First-principles data

vdW-DF2 gives Ni2Ru4Lu5Y in I4/mmm (remark: doubtful: it includes the strain energy of another functional's geometry) a ΔE_mix vs. P4/mmm Y3Ru2Ni and P4/mmm Lu3Ru2Ni of 2.680 meV atom⁻¹.